zinc-blende aluminum arsenide, Cr substitutional on Al by HSE => distance from the Cr atom to its nearest neighbour, As (charge +1) 2.46 Å, displacement of the Cr atom from the lattice site (charge +1) 0.08 Å, distance from the Cr atom to its nearest neighbour, As (charge 0) 2.47 Å, displacement of the Cr atom from the lattice site (charge 0) 0.07 Å, distance from the Cr atom to its nearest neighbour, As (charge -1) 2.48 Å, displacement of the Cr atom from the lattice site (charge -1) 0.01 Å
zinc-blende gallium arsenide, Cr substitutional on Ga by r²SCAN => distance from the Cr atom to its nearest neighbour, As (charge +1) 2.43 Å, displacement of the Cr atom from the lattice site (charge +1) 0.09 Å, distance from the Cr atom to its nearest neighbour, As (charge 0) 2.44 Å, displacement of the Cr atom from the lattice site (charge 0) 0.04 Å, distance from the Cr atom to its nearest neighbour, As (charge -1) 2.45 Å, displacement of the Cr atom from the lattice site (charge -1) 0.02 Å